Simulation summary

crystal & space group & case & theory & remark & result \\
\hline
Cu$_{2}$BaSi(010) surface & No. 59 & film thickness 13.1 Å & PBEsol & - & DOS near E$_{F}$ (about ±0.2 eV) 0.392 states/eV per atom \\
Si$_{2}$GeN$_{4}$ & No. 11 & v$_{\mathrm{N}}^{×}$ center (site 2 of 4), 28-atom simulation cell, with respect to the elemental phases & PBEsol & - & E$_{f}$ 3.63 eV \\
Nb$_{3}$Ta$_{3}$AsP$_{5}$ & No. 8 & v$_{\mathrm{Ta}}^{×}$ center (site 1 of 3), 36-atom supercell & r2SCAN & - & avg. 1NN radial relaxation around the defect (+ outward, − inward) -0.042 Å; max. displacement of host atoms 0.088 Å \\
Ni$_{5}$FeP & No. 123 & Co$_{\mathrm{Fe}}$ center, site fraction 1/4 & r2SCAN & - & DOS near E$_{F}$ (about ±0.4 eV) 0.518 states/eV per atom; spin polarisation in the vicinity of the Fermi level -31.13 %; total magnetization of the cell 18.24 μ_B; maximum local spin moment 3.410 μ_B \\
WMo3SSe7 & P3m1 & neutral Se interstitial, 36-atom cell, from the pure elements & r²SCAN+rVV10 & - & E$_{f}$ 2.08 eV \\
LiCsSeO$_{4}$ & No. 216 & - & r²SCAN+rVV10 & - & formation energy from the elements -1.59 eV/atom \\
NiIr$_{2}$O$_{6}$(100) surface & No. 136 & film thickness 4.4 Å & PBEsol & doubtful & electron work function 6.30 eV \\
chalcopyrite zinc tin nitride(110) surface & - & film thickness 10.0 Å & HSE06 & - & VBM depth below vacuum 6.01 eV \\
YScIn2N4 & I-4m2 & - & r2SCAN & doubtful & harmonic average of the effective mass of holes over crystal directions 0.818 m0 \\
HfV2O6 & C2/m & - & HSE06 & - & V/N 13.6 Å3/atom \\
Al$_{2}$WTa$_{5}$C$_{4}$ & No. 164 & v$_{\mathrm{Ta}}^{×}$ center (site 3 of 3), 48-atom supercell & r²SCAN+SOC & - & DOS near E$_{F}$ (about ±0.4 eV) 0.353 states/eV per atom \\
InPdTi(10$\bar{1}$0) surface & No. 189 & film thickness 11.0 Å & SevenNet-l3i5 (machine-learned potential) & - & surface energy σ 1.14 J/m2 \\